At the transition-state theory on r2SCAN+rVV10 (no better than guessing on published processes) level, the initial uptake of tricarbonyl(cycloheptatriene)molybdenum after the inhibitor 3-hexyne (100 Pa; a layer with a one-molecule gap in each cell wherever it stays) on bare W(110) versus amorphous Si3N4 with 4.3 NH2 and 4.3 NH per nm² (precursor at 10 Pa) (remark: this method missed its lab check on sticking probabilities; first steps on ideal surfaces, not a film's selectivity; one patch of a glass that a learned potential made; the slab has a lower form; this approach missed its lab check on selectivity; uptake on W(110) is rough) shows a log10 of the uptake rate on W(110) over that on Si3N4 (150 °C) of 11.2, a log10 of the uptake rate on W(110) over that on Si3N4 (250 °C) of 8.5 and a log10 of the uptake rate on W(110) over that on Si3N4 (350 °C) of 6.7.